We ran r2SCAN meta-GGA on vacancy-compensated Si-doped Al0.75Sc0.25N in the layered hexagonal phase, kept flat, with 18.8% Si and 6.25% vacancies per cation site (fully relaxed, single Al24Sc12Si9N48 SQS) (remark: not checked against measurements) and found that its energy relative to the wurtzite phase is 137.8 meV per formula unit.
When Yb-doped layered hexagonal GaN (16.7% of cation sites, layers held flat) (fully relaxed, single Ga40Yb8N48 SQS) is calculated with r2SCAN meta-GGA (remark: not checked against measurements), the energy relative to the wurtzite phase is 360.8 meV per formula unit.
When Y-doped layered hexagonal GaN (41.7% of cation sites, layers held flat) (fully relaxed, single Ga28Y20N48 SQS) is calculated with HSE06 on r2SCAN+rVV10 geometries (remark: not checked against measurements), the energy relative to the wurtzite phase is 181.3 meV per formula unit.
We ran DFT (PBEsol) on erbium-doped GaN, rocksalt phase, doping level 4.17% of cation sites (fully relaxed, single Ga46Er2N48 SQS) (remark: the same calculation in r2SCAN+rVV10 missed its lab check) and found that its energy relative to the wurtzite phase is 786.0 meV per formula unit.